Calculated properties

We ran HSE06-D3(BJ) on r2SCAN+rVV10 geometries on an antiparallel bilayer of GaSe-type InS on ZrSe2 in AbC AccA stacking (sites lettered from the bottom, anions in capitals, strained to a common lattice) (remark: not checked against measurements) and found that its electrostatic potential step (vacuum above minus below) is -28.4 mV.

When an antiparallel bilayer of CdI2-type ZnBr2 on SnS2 midway between AbC AcB and AbC BaC stacking (sites lettered from the bottom, anions in capitals, strained to a common lattice) is calculated with optB86b-vdW (remark: not checked against measurements), the electrostatic potential step (vacuum above minus below) is 103.0 mV.

We ran optB86b-vdW on a PtSSe (S-Pt-Se from the bottom) on SnS2 bilayer in AbC CbA stacking (anion positions in capital letters, lowest plane first, strained to remove the lattice mismatch) (remark: not checked against measurements) and found that its electrostatic potential step (vacuum above minus below) is 658.6 mV.

We ran rev-vdW-DF2 on a bilayer of α-In2Se3-type In2Te3 (fourfold side down) in AbBcA AcCbA stacking (sites labeled bottom to top, uppercase for anions and lowercase for cations) (remark: not checked against measurements; rough, as the gap is nearly or fully closed; a layer's own planes slip at some shifts, so it may keep its form only by symmetry) and found that its electrostatic potential step (vacuum above minus below) is -1356.6 mV.

We ran optB86b-vdW on PtSSe (Se-Pt-S from the top) on GaS in the AbbA BaC stacking (anion positions in capital letters, lowest plane first, strained to remove the lattice mismatch) (remark: not checked against measurements) and found that its electrostatic potential step (vacuum above minus below) is 598.1 mV, its interlayer shear mode of rigid layers is 14.8 cm-1 and its interlayer breathing mode of rigid layers is 30.0 cm-1.

We ran rev-vdW-DF2 on a bilayer of HfSSe (Se-Hf-S from the bottom) on GaSe midway between AbbA BcA and AbbA CaB stacking (anion positions in capital letters, lowest plane first, strained to remove the lattice mismatch) (remark: not checked against measurements) and found that its electrostatic potential step (vacuum above minus below) is 4.5 mV.

When a bilayer of GaSe-type Ga2SSe (S-Ga-Ga-Se from the bottom) on ZrS2 in AbC BccB stacking (anion positions in capital letters, lowest plane first, strained to remove the lattice mismatch) is calculated with optB86b-vdW (remark: not checked against measurements), the electrostatic potential step (vacuum above minus below) is 281.7 mV, the interlayer shear mode of rigid layers is 13.4 cm-1 and the interlayer breathing mode of rigid layers is 33.2 cm-1.

When a bilayer of GaSe-type Ga2SSe (S-Ga-Ga-Se from the bottom) on GaS in AbbA CaaC stacking (sites lettered from the bottom, anions in capitals, strained to a common lattice) is calculated with optB86b-vdW (remark: not checked against measurements), the electrostatic potential step (vacuum above minus below) is 263.8 mV, the interlayer shear mode of rigid layers is 15.7 cm-1 and the interlayer breathing mode of rigid layers is 28.9 cm-1.